When orthorhombic SrCu3 [Cmcm] is calculated with r2SCAN meta-GGA, the density is 6.04 g/cm³, the cohesive energy is 3.35 eV/atom and the states at Fermi level is 0.363 per eV per atom.
We ran r2SCAN meta-GGA on tetragonal BaCoRuO5 [P42/mmc] and found that its density is 5.18 g/cm³ and its cohesive energy is 5.05 eV/atom.
We ran r²SCAN+rVV10 on SiTeSe [I212121] and found that its density is 4.41 g/cm³, its energy above competing phases is 18 meV/atom and its cohesive energy is 3.62 eV/atom.
We ran r2SCAN meta-GGA on tetragonal Cu3Zn2O5 [P42/mmc] and found that its density is 5.95 g/cm³, its energy above competing phases is 50 meV/atom and its cohesive energy is 3.95 eV/atom.
When a hexagonal Ti4Cd3B6(0001) slab [P-6m2] is calculated with r2SCAN meta-GGA, the surface energy is 0.82 J/m2.
When orthorhombic MnTiTe2 [Pmmn] is calculated with r²SCAN+rVV10, the calculated band gap is 0.00 eV.
We ran r²SCAN+U on orthorhombic Co2IBr3 [P2221] and found that its net magnetic moment is 0.00 μB/atom.
We ran r2SCAN meta-GGA on Ti4Fe3CoSb4 [P-43m] and found that its calculated band gap is 0.00 eV.